First-principles data

[DFT (r2SCAN)] Y3CoO6 (Cmc21): mean free path above which phonons carry half of the heat at 300 K (Boltzmann transport, r²SCAN) = 33.6 nm, relative weight of four-phonon processes in the scattering of heat-conducting phonons at 300 K (r2SCAN Boltzmann transport) = 5.5 %
[DFT (r2SCAN)] orthorhombic yttrium chromite (#62): mean free path above which phonons carry half of the heat at 300 K (Boltzmann transport, r²SCAN) = 65.2 nm, relative weight of four-phonon processes in the scattering of heat-conducting phonons at 300 K (r2SCAN Boltzmann transport) = 5.1 %
[DFT (r2SCAN)] tetragonal Mg3MnTe4 (#115): mean free path above which phonons carry half of the heat at 300 K (Boltzmann transport, r²SCAN) = 176.9 nm, relative weight of four-phonon processes in the scattering of heat-conducting phonons at 300 K (r2SCAN Boltzmann transport) = 19.0 %
[DFT (r2SCAN)] orthorhombic YSiH (#63): mean free path above which phonons carry half of the heat at 300 K (Boltzmann transport, r²SCAN) = 47.9 nm, relative weight of four-phonon processes in the scattering of heat-conducting phonons at 300 K (r2SCAN Boltzmann transport) = 5.3 %
[DFT (r2SCAN)] kappa-Zr9Mo4O3: mean free path above which phonons carry half of the heat at 300 K (Boltzmann transport, r²SCAN) = 67.1 nm, relative weight of four-phonon processes in the scattering of heat-conducting phonons at 300 K (r2SCAN Boltzmann transport) = 1.8 %
[DFT (r2SCAN)] orthorhombic Gd3GaO6 (#36): mean free path above which phonons carry half of the heat at 300 K (Boltzmann transport, r²SCAN) = 65.3 nm, relative weight of four-phonon processes in the scattering of heat-conducting phonons at 300 K (r2SCAN Boltzmann transport) = 5.6 %
[r2SCAN+rVV10] tetragonal Cu2FeI4 (#121): mean free path above which phonons carry half of the heat at 300 K (Boltzmann transport, r²SCAN) = 42.8 nm, relative weight of four-phonon processes in the scattering of heat-conducting phonons at 300 K (r2SCAN Boltzmann transport) = 24.1 %
[DFT (r2SCAN)] Hf7B6CN2 (Cmmm): mean free path above which phonons carry half of the heat at 300 K (Boltzmann transport, r²SCAN) = 68.8 nm, relative weight of four-phonon processes in the scattering of heat-conducting phonons at 300 K (r2SCAN Boltzmann transport) = 9.5 %
[r2SCAN+rVV10] tetragonal AgIn3As2Te2 (#115): mean free path above which phonons carry half of the heat at 300 K (Boltzmann transport, r²SCAN) = 19.2 nm, relative weight of four-phonon processes in the scattering of heat-conducting phonons at 300 K (r2SCAN Boltzmann transport) = 29.0 %
[r2SCAN+rVV10] rhombohedral boron monoselenide (#166): mean free path above which phonons carry half of the heat at 300 K (Boltzmann transport, r²SCAN) = 159.5 nm, lattice contribution to the thermal conductivity at 300 K (directional average, single isotope per element, r2SCAN + BTE) = 159.76 W/m·K, relative weight of four-phonon processes in the scattering of heat-conducting phonons at 300 K (r2SCAN Boltzmann transport) = 3.1 %
[r2SCAN+rVV10] trigonal ZrTeS (#156): mean free path above which phonons carry half of the heat at 300 K (Boltzmann transport, r²SCAN) = 42.9 nm, relative weight of four-phonon processes in the scattering of heat-conducting phonons at 300 K (r2SCAN Boltzmann transport) = 6.0 %
[r2SCAN+rVV10] rhombohedral AlGeSe (#166): mean free path above which phonons carry half of the heat at 300 K (Boltzmann transport, r²SCAN) = 120.9 nm, relative weight of four-phonon processes in the scattering of heat-conducting phonons at 300 K (r2SCAN Boltzmann transport) = 8.2 %
[DFT (r2SCAN)] tetragonal La2SnSe (#141): mean free path above which phonons carry half of the heat at 300 K (Boltzmann transport, r²SCAN) = 44.5 nm, relative weight of four-phonon processes in the scattering of heat-conducting phonons at 300 K (r2SCAN Boltzmann transport) = 15.1 %
[DFT (r2SCAN)] orthorhombic indium titanate (#62): mean free path above which phonons carry half of the heat at 300 K (Boltzmann transport, r²SCAN) = 50.4 nm, lattice contribution to the thermal conductivity at 300 K (directional average, single isotope per element, r2SCAN + BTE) = 5.26 W/m·K, relative weight of four-phonon processes in the scattering of heat-conducting phonons at 300 K (r2SCAN Boltzmann transport) = 5.4 %
[DFT (r2SCAN)] orthorhombic La3FeO6 (#36): mean free path above which phonons carry half of the heat at 300 K (Boltzmann transport, r²SCAN) = 46.4 nm, relative weight of four-phonon processes in the scattering of heat-conducting phonons at 300 K (r2SCAN Boltzmann transport) = 6.3 %
[DFT (r2SCAN)] orthorhombic perovskite scandium chromite: mean free path above which phonons carry half of the heat at 300 K (Boltzmann transport, r²SCAN) = 23.6 nm, relative weight of four-phonon processes in the scattering of heat-conducting phonons at 300 K (r2SCAN Boltzmann transport) = 13.7 %
[DFT (r2SCAN)] La2InO2 (I4/mmm): mean free path above which phonons carry half of the heat at 300 K (Boltzmann transport, r²SCAN) = 5.5 nm, relative weight of four-phonon processes in the scattering of heat-conducting phonons at 300 K (r2SCAN Boltzmann transport) = 11.0 %
[DFT (r2SCAN)] rhombohedral molybdenum trifluoride (#167): mean free path above which phonons carry half of the heat at 300 K (Boltzmann transport, r²SCAN) = 17.3 nm, relative weight of four-phonon processes in the scattering of heat-conducting phonons at 300 K (r2SCAN Boltzmann transport) = 11.0 %
[r2SCAN+rVV10] monoclinic AgGeAs (#5): mean free path above which phonons carry half of the heat at 300 K (Boltzmann transport, r²SCAN) = 49.0 nm, relative weight of four-phonon processes in the scattering of heat-conducting phonons at 300 K (r2SCAN Boltzmann transport) = 19.0 %
[DFT (r2SCAN)] orthorhombic Ba2MnTe3 (#62): mean free path above which phonons carry half of the heat at 300 K (Boltzmann transport, r²SCAN) = 17.3 nm, relative weight of four-phonon processes in the scattering of heat-conducting phonons at 300 K (r2SCAN Boltzmann transport) = 9.5 %
[r2SCAN+rVV10] tetragonal ScTe4 (#124): mean free path above which phonons carry half of the heat at 300 K (Boltzmann transport, r²SCAN) = 31.7 nm, relative weight of four-phonon processes in the scattering of heat-conducting phonons at 300 K (r2SCAN Boltzmann transport) = 8.9 %
[DFT (r2SCAN)] tetragonal AgCuHgSnS4 (#82): mean free path above which phonons carry half of the heat at 300 K (Boltzmann transport, r²SCAN) = 28.0 nm, relative weight of four-phonon processes in the scattering of heat-conducting phonons at 300 K (r2SCAN Boltzmann transport) = 33.4 %
[DFT (r2SCAN)] In2SnSe (I-42d): mean free path above which phonons carry half of the heat at 300 K (Boltzmann transport, r²SCAN) = 97.0 nm, relative weight of four-phonon processes in the scattering of heat-conducting phonons at 300 K (r2SCAN Boltzmann transport) = 16.8 %
[DFT (r2SCAN)] orthorhombic HfTi2N4 (#63): mean free path above which phonons carry half of the heat at 300 K (Boltzmann transport, r²SCAN) = 9.1 nm, relative weight of four-phonon processes in the scattering of heat-conducting phonons at 300 K (r2SCAN Boltzmann transport) = 18.7 %, relative increase in r²SCAN κ_lat at T = 300 K on removing phonon-isotope scattering = 0.5 %